Computed values

crystal, case, functional, remark, result
α-cristobalite SiO2(101) with 4.9 single silanols per nm², "band of the antisymmetric deformation of CH3 bonded to C (mixed with the scissor of CH2 bonded to C and N; antisymmetric deformation of CH3 bonded to N; 8 modes per cell) at the reacting site after the step O-H* + Hf(NEtMe)4 → O-Hf(NEtMe)3* + HNEtMe, 1.6 nm² cell", r2SCAN+rVV10, such values missed their lab check in r2SCAN+rVV10; the product may have lower forms, harmonic vibrational frequency of the band's lowest mode 1469 1/cm; harmonic wavenumber of the highest mode in the band 1495 1/cm
"SiMe4 adsorbed on chlorinated monoclinic HfO2(-111), with 2.3 terminal Cl and 6.9 bridging Cl per nm²", 0.76 intact molecules per nm², HSE06-D3//r2SCAN+rVV10, not checked against measurements, "E_slab+ads − E_slab − E_ads,free -0.48 eV"